Simulation summary

Calculations on the Ti-Ta-Nb-Mo compound TiTaNb2Mo4 (R-3m) with PET-MAD-S 1.6 (machine-learned potential) yield a lowest zone-center optical phonon frequency (negative if imaginary) of 110.9 cm^-1.

Calculations on the molybdenum aluminum oxide MoAlO4 (Cmmm) (at the lattice parameters of MoInO4) with HSE06 yield a lowest zone-center optical phonon frequency (negative if imaginary) of -276.6 cm^-1.

Calculations on NaClF2 (C2/m) with r2SCAN yield a lowest zone-center optical phonon frequency (negative if imaginary) of 143.8 cm^-1, an orientationally averaged electronic relative permittivity ε_r,∞ of 2.304 and a static refractive index n(0) averaged over directions of 1.518.

Calculations on the Ni-Ag-Bi compound Ni3Ag2Bi (P-6m2) (at the lattice parameters of Ni3In2Bi) with HISS yield a lowest zone-center optical phonon frequency (negative if imaginary) of 18.87 cm^-1.

Calculations on Ba3PtAu2As3 (R32) with PBEsol yield a lowest zone-center optical phonon frequency (negative if imaginary) of 60.30 cm^-1.

Calculations on Li2HgSiS2Se2 (C2) with HSE06 yield a lowest zone-center optical phonon frequency (negative if imaginary) of 51.05 cm^-1.

With MACE-MPA-0 (machine-learned potential), we obtain for Ca4Al3GaAs4O4 (P1) a lowest zone-center optical phonon frequency (negative if imaginary) of 45.02 cm^-1.

Calculations on the beryllium mercury cadmium sulfide BeHgCd2S4 (R3m) (at the lattice parameters of BeHgZn2S4) with r2SCAN yield a lowest zone-center optical phonon frequency (negative if imaginary) of -32.90 cm^-1, an orientationally averaged electronic relative permittivity ε_r,∞ of 6.085 and a static refractive index n(0) averaged over directions of 2.467.